DFT results

Q: What does r2SCAN give for the point defect Hf_Sc in rock-salt ScN [Fm3̄m, no. 225] (6.25% Hf doping)?
A: The density of electronic states g(E) within roughly 0.4 eV on either side of the Fermi level is 0.073 states/eV per atom.